Calculated properties

Compound, Symmetry, System, Theory, Remark, Result
PdCo2Ta4Se12, -, 2D sheet, PBEsol, "doubtful: the moment doesn't fit the electron count, so bands are partly filled on this k-mesh", largest on-site spin moment 0.042 Bohr magnetons
monoclinic ordered FrNa1.5Li0.5P, Pm, -, HSE06, -, E_form -0.32 eV atom⁻¹
monoclinic Ta2Se3, P2_1/m, "(110) surface plane, 5.9 Å thick film", GAM, doubtful: it includes the strain energy of another functional's geometry, specific surface energy 0.06 J/m2
K2H2AlOF5, Cmcm, -, HISS, -, calculated largest gap near E_F 9.209 eV; calculated highest occupied to lowest unoccupied eigenvalue gap 9.209 eV
tetragonal Fe4Co2PtNi, P4/mmm, "neutral Fe_Co, relative to the pure elements, supercell of 32 atoms", PBEsol, -, E_form 0.17 eV
tetragonal ordered LaZr0.25Ti0.75Si, I-42m, -, PBEsol, -, calculated band gap 0.00 eV
monoclinic Ga3Al2N2P3, Cm, "(010) surface plane, 7.1 Å thick film", r2SCAN, -, specific surface energy 0.89 J/m2
cubic Ni2B, Fm-3m, "neutral V_B, 24-atom host supercell", HSE06, -, mean density of states in a window of roughly ±0.4 eV centred on E_F 0.383 states/eV per atom